Computed values

- bare Ru(0001), reaction RuO4 → RuO3* + O* at a full inhibitor layer of ethanethiol (bound by EtSH → C2H5S* + ½ H2; 6.3 per nm²), less one molecule per cell,, 1.57 nm² cell, gas at 10 Pa: transition-state theory on r2SCAN+rVV10 (remark: not checked against measurements; an unconfirmed saddle; the inhibitors move aside, over an unknown barrier; with estimated vibrations) Arrhenius activation energy of the reaction from the adsorbed state (250 °C) 0.42 eV, log10 of the prefactor of the reaction from the adsorbed state in s⁻¹ (250 °C) 13.2, log10 of the rate constant of the reaction from the adsorbed state in s⁻¹ (250 °C) 9.2, log10 of the reverse rate constant in s⁻¹ (250 °C) 1.3, log10 of the reaction probability per collision (250 °C) 0.0
- amorphous SiO$_{2}$ with a methylated surface, used as a model of SiOCH, having 2.8 Si-CH$_{3}$ and 1.4 OH per square nanometer, reaction O-[C3H9Si]* + AlCl3 → O-AlCl2* + [C3H9Si]Cl at a full inhibitor layer of (dimethylamino)trimethylsilane (bound by SiMe3(NMe2) + H* → SiC3H9* + C2H7N; 0.7 per nm²), cell footprint 1.45 nm², gas pressure set to 10 Pa: transition-state theory on ωB97M-V//r2SCAN+rVV10 (remark: not checked against measurements; one patch of a glass that a learned potential made; the slab may have a lower form; with estimated vibrations) Arrhenius activation energy of the reaction from the adsorbed state (250 °C) 1.35 eV, log10 of the rate constant of the reaction from the adsorbed state in s⁻¹ (250 °C) 0.1, log10 of the reverse rate constant in s⁻¹ (250 °C) 2.1, Arrhenius activation energy of desorption of the gaseous product (250 °C) 1.04 eV, log10 of the rate constant of desorption of the gaseous product in s⁻¹ (250 °C) 9.3, log10 of the reaction probability per collision (250 °C) -6.4
- W(110) (clean surface), reaction HfCpCl3 → C5H4Cl3Hf* + H* (by C-H scission; HfCpCl3 = trichloro(cyclopentadienyl)hafnium) at a full inhibitor layer of bis(dimethylamino)dimethylsilane (bound by SiMe2(NMe2)2 → SiC4H12N* + C2H6N*; 1.3 per nm²), cell footprint 1.48 nm², gas pressure set to 10 Pa: transition-state theory on optB88-vdW//r2SCAN+rVV10 (remark: not checked against measurements; the inhibitors move aside, over an unknown barrier; with estimated vibrations) Arrhenius activation energy of the reaction from the adsorbed state (250 °C) 1.50 eV, log10 of the rate constant of the reaction from the adsorbed state in s⁻¹ (250 °C) -2.2, log10 of the reverse rate constant in s⁻¹ (250 °C) 5.4, log10 of the reaction probability per collision (250 °C) -14.6
- amorphous Ta$_{2}$O$_{5}$ with 4.7×10¹⁴ OH/cm², reaction O-H* + Ru(tmm)(CO)3 → O-Ru(CO)3(tmm·H)* (Ru(tmm)(CO)3 = tricarbonyl(trimethylenemethane)ruthenium), cell footprint 1.27 nm², gas pressure set to 10 Pa: transition-state theory on r2SCAN+rVV10 (remark: this method missed its lab check on sticking probabilities; a lower path may exist; one patch of a glass that a learned potential made; the slab has a lower form) Arrhenius activation energy of the reaction from the adsorbed state (250 °C) 1.10 eV, log10 of the prefactor of the reaction from the adsorbed state in s⁻¹ (250 °C) 12.9, log10 of the rate constant of the reaction from the adsorbed state in s⁻¹ (250 °C) 2.3, log10 of the reverse rate constant in s⁻¹ (250 °C) 3.5, log10 of the forward rate per site in s⁻¹, ignoring the reverse reaction (250 °C) -2.8